Simulation summary

[HSE06] monoclinic ZrO2 (P21/c), Pb on Zr's site, net spin 1 μB at charge +1 and 0 μB at charge 0 (remark: from an extrapolated curve; such barriers missed their lab check, and real ones can be far lower): height of the crossing point above the initial-state minimum in the configuration coordinate diagram, electron capture at q = +1 = 1.57 eV
[r2SCAN + T-matrix and Boltzmann transport] wurtzite ZnO (P63mc), C_O, charge state +4, off-site C (interstitial–vacancy-like), free-carrier scattering neglected, defect concentration 1×10²⁰ cm⁻³, directionally averaged (remark: this method missed its lab check on dopants that give free carriers; the defect's scattering is probably a little low; rough, as an atom is too loosely held to be harmonic): lattice contribution to the thermal conductivity at 200 K = 16.1 W/(m K), lattice contribution to the thermal conductivity at 400 K = 11.6 W/(m K), lattice contribution to the thermal conductivity at 600 K = 8.99 W/(m K)